Calculated properties

Within HSE06 on r²SCAN geometries, an In atom (with a share of the trapped electrons; neighbours O at 2.19, 2.33, 2.37 and 2.40 Å; nearest metal Zn at 2.68 Å; 2.04 Å from the defect) at an O vacancy holding one H (charge -1; as H on metal; the missing O was bonded to 1 In, 1 Ga and 2 Zn; nearest metals Ga at 2.0 Å, In at 2.1 Å, Zn at 2.3 Å, Zn at 2.4 Å and In at 3.6 Å) in glassy InGaZnO4 (remark: such values missed their lab check, which had only other elements; a learned potential made the glass; it may ionize in a larger cell; metals trap two of the electrons, and in HSE06 such forms are almost never as stable as charge +1) is found to have a ¹¹⁵In nuclear quadrupole coupling constant (C_Q) of -330 MHz and an electric-field-gradient (EFG) asymmetry η of 0.13.

An In atom (bonded to 5 O and 1 H; to 6 O without the defect; 2.07 Å from the defect) at an O vacancy holding two H (charge +2; as one H on metal and a hydroxyl; the missing O was bonded to 3 In and 1 Zn; nearest metals Zn at 1.8 Å, In at 2.1 Å, In at 2.4 Å, In at 2.4 Å and Ga at 3.8 Å) in amorphous 2:1:1 indium-gallium-zinc oxide was studied in r2SCAN (remark: such values missed their lab check, which had only other elements; a learned potential made the glass), where its ¹¹⁵In nuclear quadrupole coupling constant (C_Q) equals 333 MHz and its electric-field-gradient (EFG) asymmetry η equals 0.46.

Within HSE06 on r²SCAN geometries, an In atom (bonded to 5 O; to 6 O without the defect; 3.04 Å from the defect) at interstitial H (charge -1; as a hydroxyl; nearest metals Zn at 2.5 Å, Zn at 2.5 Å, In at 2.6 Å, In at 2.9 Å and In at 3.0 Å) in amorphous 4:2:3 indium-gallium-zinc oxide (remark: such values missed their lab check, which had only other elements; a learned potential made the glass; it may ionize in a larger cell; metals trap two of the electrons, and in HSE06 such forms are almost never as stable as charge +1) is found to have a ¹¹⁵In nuclear quadrupole coupling constant (C_Q) of -330 MHz.

An In atom (bonded to 5 O; 2.98 Å from the defect) at interstitial H (charge -1; as H on metal; nearest metals Ga at 1.5 Å, Ga at 2.5 Å, In at 2.6 Å, In at 3.0 Å and In at 3.1 Å) in amorphous 2:2:1 indium-gallium-zinc oxide was studied in LAK on r²SCAN geometries (remark: such values missed their lab check, which had only other elements; a learned potential made the glass; usually not the lowest form at this charge; includes a lasting rearrangement of the glass; the sign means little, as η is near 1), where its ¹¹⁵In nuclear quadrupole coupling constant (C_Q) equals -261 MHz.

An In atom (bonded to 5 O; 2.11 Å from the defect) at an O vacancy (charge +2; the missing O was bonded to 2 In and 1 Ga; nearest metals In at 2.1 Å, In at 2.7 Å, Ga at 3.0 Å, Ga at 3.1 Å and Ga at 3.2 Å) in In-Ga-O in the amorphous phase (In:Ga at. ratio 1:1) was studied in LAK on r²SCAN geometries (remark: such values missed their lab check, which had only other elements; a learned potential made the glass; includes a lasting rearrangement of the glass), where its ¹¹⁵In nuclear quadrupole coupling constant (C_Q) equals 277 MHz.

An In atom (bonded to 5 O; 2.71 Å from the defect) at interstitial H (charge -1; as a hydroxyl; nearest metals In at 2.7 Å, In at 2.7 Å, In at 2.9 Å, In at 3.0 Å and Ga at 3.0 Å) in amorphous 3:1:1 indium-gallium-zinc oxide was studied in LAK on r²SCAN geometries (remark: such values missed their lab check, which had only other elements; a learned potential made the glass; metals trap two of the electrons, and in HSE06 such forms are almost never as stable as charge +1), where its ¹¹⁵In nuclear quadrupole coupling constant (C_Q) equals 266 MHz.

An In atom (bonded to 5 O; 3.67 Å from the defect) at an O vacancy (charge +2; the missing O was bonded to 1 In and 3 Zn; nearest metals Zn at 2.4 Å, Zn at 2.4 Å, Zn at 2.4 Å, In at 2.6 Å and Zn at 3.1 Å) in amorphous 1:1:4 indium-gallium-zinc oxide was studied in HSE06 on r²SCAN geometries (remark: such values missed their lab check, which had only other elements; a learned potential made the glass; includes a lasting rearrangement of the glass), where its ¹¹⁵In nuclear quadrupole coupling constant (C_Q) equals 212 MHz.

Within r2SCAN, an In atom (bonded to 5 O at 2.00 to 2.50 Å) in amorphous In2O3 (defect-free, quenched sample 1) (remark: such values missed their lab check, which had only other elements; a learned potential made the glass) is found to have a ¹¹⁵In nuclear quadrupole coupling constant (C_Q) of -390 MHz and an electric-field-gradient (EFG) asymmetry η of 0.17.

An In atom (bonded to 5 O at 2.04 to 2.29 Å) in amorphous 4:1:1 indium-gallium-zinc oxide (quenched structure 4, no defects) was studied in r²SCAN with semicore states (remark: such values missed their lab check, which had only other elements; a learned potential made the glass; the sign means little, as η is near 1), where its ¹¹⁵In nuclear quadrupole coupling constant (C_Q) equals 166 MHz.

Within HSE06 on r²SCAN geometries, an In atom (with a share of the trapped electrons; neighbours O at 2.11, 2.14, 2.28 and 2.57 Å; nearest metal In at 2.87 Å; 2.08 Å from the defect) at an O vacancy (charge 0; the missing O was bonded to 2 In and 2 Ga; nearest metals In at 2.1 Å, In at 2.1 Å, Ga at 2.1 Å, Ga at 2.4 Å and In at 3.5 Å) in amorphous 3:2:1 indium-gallium-zinc oxide (remark: such values missed their lab check, which had only other elements; a learned potential made the glass) is found to have a ¹¹⁵In nuclear quadrupole coupling constant (C_Q) of -372 MHz and an electric-field-gradient (EFG) asymmetry η of 0.16.

An In atom (bonded to 5 O; to 6 O without the defect; 3.37 Å from the defect) at an O vacancy holding two H (charge +2; as one H on metal and a hydroxyl; the missing O was bonded to 2 In and 1 Zn; nearest metals In at 2.0 Å, In at 2.1 Å, Zn at 2.3 Å, In at 3.2 Å and Zn at 3.3 Å) in amorphous 5:1:3 indium-gallium-zinc oxide was studied in LAK on r²SCAN geometries (remark: such values missed their lab check, which had only other elements; a learned potential made the glass), where its ¹¹⁵In nuclear quadrupole coupling constant (C_Q) equals 143 MHz.

Within HSE06 on r²SCAN geometries, an In atom (bonded to 6 O at 2.12 to 2.43 Å) in In-Zn-O in the amorphous phase (In:Zn at. ratio 2:1) (quenched structure 2, no defects) (remark: such values missed their lab check, which had only other elements; a learned potential made the glass) is found to have a ¹¹⁵In nuclear quadrupole coupling constant (C_Q) of 303 MHz.

Within HSE06 on r²SCAN geometries, an In atom (bonded to 6 O; 3.91 Å from the defect) at an O vacancy holding two H (charge +2; as one H on metal and a hydroxyl; the missing O was bonded to 3 In and 1 Ga; nearest metals Ga at 1.8 Å, In at 2.3 Å, In at 2.5 Å, In at 2.5 Å and Ga at 3.6 Å) in amorphous 2:1:2 indium-gallium-zinc oxide (remark: such values missed their lab check, which had only other elements; a learned potential made the glass) is found to have a ¹¹⁵In nuclear quadrupole coupling constant (C_Q) of -136 MHz.

An In atom (bonded to 6 O at 2.10 to 2.36 Å) in amorphous 3:1:2 indium-gallium-zinc oxide (quenched structure 6, no defects) was studied in LAK on r²SCAN geometries (remark: such values missed their lab check, which had only other elements; a learned potential made the glass), where its ¹¹⁵In nuclear quadrupole coupling constant (C_Q) equals -105 MHz.

Within LAK on r²SCAN geometries, an In atom (bonded to 5 O and 1 H; to 6 O without the defect; 2.27 Å from the defect) at interstitial H (charge -1; as H on metal; nearest metals Ga at 1.5 Å, In at 2.3 Å, In at 2.5 Å, In at 3.3 Å and Ga at 3.4 Å) in In-Ga-O in the amorphous phase (In:Ga at. ratio 3:1) (remark: such values missed their lab check, which had only other elements; a learned potential made the glass; usually not the lowest form at this charge; includes a lasting rearrangement of the glass) is found to have a ¹¹⁵In nuclear quadrupole coupling constant (C_Q) of 269 MHz.

An In atom (bonded to 6 O; 3.18 Å from the defect) at interstitial H (charge -1; as H on metal; nearest metals In at 1.8 Å, Zn at 2.3 Å, Zn at 2.6 Å, Zn at 2.7 Å and In at 3.2 Å) in In-Zn-O in the amorphous phase (In:Zn at. ratio 1:1) was studied in LAK on r²SCAN geometries (remark: such values missed their lab check, which had only other elements; a learned potential made the glass; usually not the lowest form at this charge), where its ¹¹⁵In nuclear quadrupole coupling constant (C_Q) equals -116 MHz.